When a (001) slab of gamma-TaNO (t_film = 19.2 Å) is calculated with PBEsol, the avg. NN distance rNN is 1.940 Å, the film thickness (nucleus to nucleus) is 17.47 Å and the minimum distance between any two atoms is 1.870 Å.

We ran PBE+D3(BJ) on a two-dimensional structure of BiSbSe₂Te (C2/m) (layer count 2) and found that its avg. NN distance rNN is 2.882 Å, its thickness t measured between outermost atomic centres is 16.91 Å and its mean interlayer distance is 9.652 Å.

We ran LDA on a (112̄0) slab of MgSnSTe (R3m) (t_film = 18.3 Å) and found that its avg. NN distance rNN is 2.656 Å, its film thickness (nucleus to nucleus) is 17.20 Å and its minimum distance between any two atoms is 2.454 Å.

We ran PBEsol on FeCoSi₄ (C2/m) (remark: doubtful: the cell's symmetry or starting geometry may have kept it from a lower structure) and found that its avg. NN distance rNN is 2.301 Å and its minimum distance between any two atoms is 2.297 Å.

When a (112̄0) slab of VSiC₂ (R3m) (t_film = 6.2 Å) is calculated with PBEsol, the avg. NN distance rNN is 1.847 Å, the film thickness (nucleus to nucleus) is 4.619 Å and the minimum distance between any two atoms is 1.798 Å.

When a (110) slab of rock-salt SnSb (t_film = 4.3 Å) is calculated with PBEsol, the avg. NN distance rNN is 2.897 Å, the film thickness (nucleus to nucleus) is 2.918 Å and the minimum distance between any two atoms is 2.897 Å.

When a (112̄0) slab of NaYS₂ (R3̄m) (t_film = 5.9 Å) is calculated with r2SCAN, the avg. NN distance rNN is 2.682 Å, the film thickness (nucleus to nucleus) is 4.006 Å and the minimum distance between any two atoms is 2.600 Å.

We ran PBE on a (001) slab of monoclinic Cr₃Se₄ (t_film = 17.2 Å) and found that its avg. NN distance rNN is 2.493 Å, its film thickness (nucleus to nucleus) is 16.32 Å and its minimum distance between any two atoms is 2.361 Å.

When a (100) slab of Co₂Cu (I4/mmm) (t_film = 5.1 Å) is calculated with PBE, the avg. NN distance rNN is 2.345 Å, the film thickness (nucleus to nucleus) is 3.971 Å and the minimum distance between any two atoms is 2.257 Å.

When a (110) slab of SiCO₄ (C222₁) (t_film = 4.5 Å) is calculated with PBE, the avg. NN distance rNN is 1.440 Å, the film thickness (nucleus to nucleus) is 2.231 Å and the minimum distance between any two atoms is 1.378 Å.

When a (010) slab of TiHf₂NbC₄ (C2/m) (t_film = 7.9 Å) is calculated with PBEsol, the avg. NN distance rNN is 2.146 Å, the film thickness (nucleus to nucleus) is 6.308 Å and the minimum distance between any two atoms is 2.045 Å.

We ran PBEsol on a (111) slab of face-centered cubic Au (t_film = 11.8 Å) and found that its avg. NN distance rNN is 2.901 Å, its film thickness (nucleus to nucleus) is 9.527 Å and its minimum distance between any two atoms is 2.901 Å.

We ran PBE+D3(BJ) on a two-dimensional structure of ZrSeTe (P3m1) (layer count 1) and found that its avg. NN distance rNN is 2.751 Å, its thickness t measured between outermost atomic centres is 3.405 Å and its unit-cell parameter a is 3.820 Å.

We ran PBEsol on the (11-20) surface of SrZn2Sb2 (P-3m1) (9.0 Å film) and found that its avg. NN distance rNN is 2.765 Å, its film thickness (nucleus to nucleus) is 7.143 Å and its minimum distance between any two atoms is 2.617 Å.

When a (112̄0) slab of GaBSb₂ (R3m) (t_film = 6.1 Å) is calculated with PBE, the avg. NN distance rNN is 2.256 Å, the film thickness (nucleus to nucleus) is 4.743 Å and the minimum distance between any two atoms is 1.733 Å.

When a (101) slab of TlSe (I4/mcm) (t_film = 5.2 Å) is calculated with LDA, the avg. NN distance rNN is 2.763 Å, the film thickness (nucleus to nucleus) is 4.178 Å and the minimum distance between any two atoms is 2.639 Å.